Calculated properties

At the r²SCAN level, B₂CaHfO₆ (R-3) shows a formation energy of -3.21 eV/atom.
According to LDA, Ir₄Lu₃Si₄ (Immm) has a formation energy of -1.03 eV/atom.
According to r²SCAN+U, Na₂O₇Si₂V (C2/c) has a formation energy of -2.71 eV/atom.
At the r²SCAN level, Ba₂Br₂FH₄Na₂Rb (I4/mmm) shows a formation energy of -1.40 eV/atom.
At the r²SCAN level, fcc mercury shows a formation energy of 0.01 eV/atom.
According to r²SCAN+rVV10, CsGe₃Rh₄ (P4/mmm) has a formation energy of -0.44 eV/atom.
At the r²SCAN+rVV10 level, As₂Ba₂OZn₂ (P-4m2) shows a formation energy of -1.37 eV/atom.
At the r²SCAN level, W4GeSi5 (Pmma) shows a formation energy of -0.20 eV/atom.
According to r²SCAN, Ga₂Pt₅Sc (P4/mmm) has a formation energy of -0.86 eV/atom.
According to r²SCAN, Hg₅La₂Pd₃ (Ibam) has a formation energy of -0.53 eV/atom.
At the r²SCAN+rVV10 level, sodium tetraiodoaluminate (Pnma) shows a formation energy of -1.01 eV/atom.
At the r²SCAN level, Cu₂RaS₄Th (C2/m) shows a formation energy of -1.58 eV/atom.
At the r²SCAN+U level, BaCdO₂ (P3₁21) shows a formation energy of -2.06 eV/atom.
At the r²SCAN+rVV10 level, NiPrSb (F-43m) shows a formation energy of -0.91 eV/atom.
At the r²SCAN level, Cu₃S₃Y (R-3) shows a formation energy of -1.01 eV/atom.
At the r²SCAN level, Cu₁₂K₃RbSe₈ (R-3m) shows a formation energy of -0.46 eV/atom.
At the r²SCAN+rVV10 level, As₂O₇Si₂ (P-1) shows a formation energy of -2.19 eV/atom.
At the r²SCAN+rVV10 level, La2YMgO5Cl (Pcca) shows a formation energy of -3.47 eV/atom.
At the r²SCAN level, C₁₆Sc₇W₉ (R-3m) shows a formation energy of -0.40 eV/atom.
According to r²SCAN+rVV10, HfNbS₄ (P2/m) has a formation energy of -1.45 eV/atom.
According to r²SCAN, Ge₃Ru₄V (Im-3m) has a formation energy of -0.28 eV/atom.
According to r²SCAN, Al₂HgTe₄ (I-42m) has a formation energy of -0.47 eV/atom.
According to r²SCAN+rVV10, MoSeS (P-3m1) has a formation energy of -0.86 eV/atom.
According to r²SCAN+rVV10, Hg₃Na₁₆Te₈ (R-3m) has a formation energy of -0.95 eV/atom.